DFT results

Task: estimate the HSE06 result for ordered Sn0.25Si0.75 (Pmn21) (+1.8% shear deformation between [010] and [100]).
Answer: computed band gap 0.75 eV

Q: What does PBE0 give for Al6PAs2Sb3 (P3m1) ((0001)-plane biaxial strain: +1.5%)?
A: The computed band gap is 1.71 eV.